We ran r2SCAN+rVV10 on I4/mmm SrO2(001)/P63/m PrBr3(10-11) and found that its work of separation is 0.23 J/m², its shortest distance across is 3.12 Å and its interface dipole is 0.12 eV.

We ran r2SCAN+rVV10 on amorphous SiO2 on Ge(001), slab 2 of 3 (remark: not checked against measurements) and found that its electronic permittivity of the film along the normal is 2.14.

When P-3m1 Ge2As2Te5(0001) on R-3m KPrTe2(0001) is calculated with r2SCAN+rVV10 with HSE06 band edges (remark: 4f levels left out), the valence offset (film less substrate) is -0.62 eV and the conduction offset (film less substrate) is -1.77 eV.

We ran r2SCAN+rVV10 with HSE06 band edges on Cm InGa3N4(010) [wurtzite (11-20)] on P63mc InN(10-10) and found that its valence offset (film less substrate) is -0.32 eV and its conduction offset (film less substrate) is 1.18 eV.

When Pnma SrNbO3(010)/Pnnm Bi2O2S(110) is calculated with r2SCAN+rVV10 (remark: this method failed a lab check: work of separation), the work of separation is 1.66 J/m².

When P3121 BaZnO2(10-10) on P63/mmc MoSe2(0001) is calculated with r2SCAN+rVV10 with HSE06 band edges, the valence offset (film less substrate) is -0.72 eV and the conduction offset (film less substrate) is 1.86 eV.

When Fm-3m YSb(100) on top of P4/nmm SrTiN2(001) is calculated with r2SCAN+rVV10 with HSE06 band edges (remark: this method failed a lab check: a barrier's change between two metals on one substrate), the electron barrier is 1.48 eV and the hole barrier is 0.43 eV.

We ran r2SCAN with HSE06 band edges on the Si(001)/Pt2Ge interface and found that its electron barrier is 0.67 eV and its hole barrier is 0.45 eV.